First-principles data

We ran Boltzmann equation in r2SCAN on La2SnSe [I41/amd] and found that its Wigner coherence term as a fraction of the total lattice thermal conductivity at 300 K (r2SCAN, Boltzmann transport) is 2.05 % and its r2SCAN BTE mode-averaged phonon linewidth normalized by frequency at 300 K is 0.70 %.
When monoclinic CdAg2SiTeS3 [Cm] is calculated with B3LYP, the theoretical energy band gap is 1.71 eV.
When tetragonal SrRh4Si3 (strontium rhodium silicide) [P4/mmm] is calculated with r2SCAN, the resistivity ρ at 300 K is 16.2 uOhm cm.
When rhombohedral ordered CdTe0.8S0.2 [R3m] is calculated with HSE06, the theoretical smallest direct gap is 1.11 eV.
When rhombohedral Bi2SnSe4 (bismuth tin selenide) [R-3m] is calculated with HSE06 with spin-orbit coupling, spins along c, the E_inv (HSE06, negative for inverted bands) is -0.03 eV and the bandgap calculated using HSE06 with SOC is 0.03 eV.
When the (110) surface of MgZnSnO4 [Imma] is calculated with r2SCAN (remark: may be polar), the E_surf is 1.80 J/m^2.
When tetragonal In4PbBi3 intermetallic [I4/mcm] is calculated with r2SCAN, the theoretical energy band gap is 0.00 eV.
Experimentally, HfAl2 (P63/mmc) has a density of 7.532 g/cm³ (X-ray). When cubic HfAl2 intermetallic [Fd-3m] is calculated with r2SCAN, the volumetric mass density is 7.52 g/cm³, the E_compound − E_competing phases is -47 meV/atom, the atomisation energy per atom is 5.02 eV per atom and the electronic density of states at the Fermi level N(EF) is 0.23 per eV per atom.
When orthorhombic Ho2Ir5B4 (holmium iridium boride) [Fmmm] is calculated with r2SCAN, the Drude plasma frequency calculated with r2SCAN is 3.22 eV, the r2SCAN resistivity of a square wire of width 8 nm at 300 K is 48.5 uOhm cm, the phonon contribution to the electrical resistivity at 77 K (Ziman formula) is 7.81 uOhm cm, the electron transport lifetime τtr at 300 K (Drude model, r2SCAN) is 9.6 fs, the phonon-limited (1/ρ)(dρ/dT) at T = 300 K from r2SCAN is 0.387 % per K and the resistivity anisotropy ρ_max/ρ_min (r2SCAN) is 2.13.
When orthorhombic CdAlBiTe (cadmium aluminum bismuth telluride) [Pmn21] (temperature: 300) is calculated with HSE06, the highest principal lattice thermal conductivity at 300 K from the Peierls–Boltzmann equation with the HSE06 hybrid functional is 5.95 W/m-K, the average isotopically pure lattice thermal conductivity at 300 K (BTE, HSE06) is 5.17 W/m-K, the four-phonon scattering fraction for heat-carrying phonons at 300 K (BTE, HSE06) is 19.2 %, the cutoff MFP giving half of the total lattice thermal conductivity at 300 K by the BTE with the HSE06 hybrid functional is 159.8 nm, the κ_lat (a axis, 300 K, HSE06 BTE) is 5.95 W/m-K and the b-axis lattice thermal conductivity at 300 K (HSE06, phonon BTE) is 4.48 W/m-K.
When chalcopyrite MgSiP2 [I-42d] is calculated with r2SCAN, the phonon thermal conductivity κph in the direction where it is highest, from the Boltzmann equation with r2SCAN at 300 K is 26.64 W/m-K.
We ran r2SCAN+U on calcium-ferrite-type SnFeNaO4 and found that its net spin moment is 0.00 μ_B/atom.